DFT results

Pm-3m Ti3AlC(110) on P-3m1 CaMg2Sb2(0001); r2SCAN+rVV10 with HSE06 band edges (remark: this method failed a lab check: a barrier's change between two metals on one substrate); electron barrier 0.32 eV; hole barrier 0.86 eV